Relaxed structures from a DFT study of the aqueous cleavage of the Mo-O bond of MoO2(OH)-OMoO2OH (a cluster model of MoO3) by HF2⁻; 3 further explicit waters

They can include metastable forms and fragments. Learned potentials proposed many of the starting structures.

An intermediate (2 F, 9 H, 2 Mo and 10 O atoms, charge -1, singlet), relaxed in B3LYP-D4 in a continuum of water:
23
pbc="F F F"
O 1.814 -1.966 0.235
Mo 1.098 -1.066 1.54
O 2.194 0.196 2.009
O 0.809 -2.122 2.876
O -0.553 -0.203 0.984
Mo -2.439 -1.149 0.293
O 1.27 -0.165 -1.902
O -2.999 -1.522 1.85
O -3.641 -1.752 -0.747
F -2.93 0.698 0.268
F -1.186 -2.6 0.148
O -1.376 -0.485 -1.662
O 2.282 1.889 -0.245
O -0.308 2.308 0.467
H 2.482 1.371 0.566
H -0.488 0.801 0.785
H -1.613 -1.004 -2.446
H 1.579 -0.904 -1.338
H -0.387 -0.335 -1.715
H 3.014 2.514 -0.36
H 1.626 0.627 -1.444
H -0.868 2.531 -0.293
H 0.621 2.338 0.131

An intermediate (2 F, 9 H, 2 Mo and 10 O atoms, charge -1, singlet), relaxed in B3LYP-D4 in a continuum of water:
23
pbc="F F F"
O -3.764 -1.484 0.318
Mo -2.142 -1.167 -0.186
O -2.03 -1.32 -1.919
O -1.056 -2.325 0.562
O -1.638 0.569 0.298
Mo -0.746 2.174 0.773
O 0.25 0.676 2.293
O -1.191 3.161 -0.541
O -1.738 2.69 2.059
F 0.828 3.154 1.322
F 2.288 -0.379 1.061
O 0.96 1.287 -0.516
O 0.596 -0.703 -2.411
O 1.386 -2.113 -0.322
H 0.958 -0.729 -3.309
H 0.466 -2.296 0.062
H 0.717 0.69 -1.262
H 1.057 0.215 1.932
H 1.598 0.754 0.019
H -0.358 -0.95 -2.471
H 0.537 1.107 3.113
H 1.193 -1.649 -1.195
H 1.827 -1.361 0.32

The products' complex (2 F, 9 H, 2 Mo and 10 O atoms, charge -1, singlet), relaxed in B3LYP-D4 in a continuum of water:
23
pbc="F F F"
O -0.535 -4.15 1.234
Mo -0.573 -2.444 0.968
O -0.327 -2.073 -0.733
O 0.702 -1.661 1.865
O -2.245 -1.772 1.53
Mo 1.988 1.778 -0.429
O 0.554 0.943 1.089
O 3.076 1.98 -1.717
O 1.993 3.282 0.351
F 0.339 1.993 -1.4
F 3.139 0.806 0.743
O 1.671 -0.351 -1.3
O -1.739 0.143 -1.779
O -2.146 0.834 0.802
H -1.301 -0.692 -1.505
H -2.354 -0.794 1.373
H 2.469 -0.897 -1.371
H 0.713 0.02 1.41
H 0.934 -0.964 -1.04
H -0.999 0.771 -1.873
H -0.43 1.019 0.981
H -2.165 0.671 -0.179
H -2.765 1.558 0.979

The reactants' complex (2 F, 9 H, 2 Mo and 10 O atoms, charge -1, singlet), relaxed in B3LYP-D4 in a continuum of water:
23
pbc="F F F"
O 0.971 -0.322 -3.425
Mo 0.709 0.771 -2.144
O 2.496 1.044 -1.502
O 0.473 2.276 -2.905
O -1.188 0.287 -1.84
Mo -2.484 -0.069 -0.598
O -2.428 1.176 0.582
O -4.02 -0.082 -1.356
O -2.183 -1.703 0.209
F 1.926 1.393 1.992
F 1.552 -0.875 1.824
O 0.327 1.893 -0.108
O 0.967 -1.054 -0.711
O -0.842 -1.833 2.399
H -1.647 -1.752 1.086
H 1.773 0.349 1.955
H -0.565 1.852 0.284
H 0.223 -1.677 -0.735
H 0.955 1.741 0.636
H -1.251 -1.268 3.072
H 1.199 -0.95 0.25
H 0.059 -1.45 2.244
H 2.978 0.254 -1.209
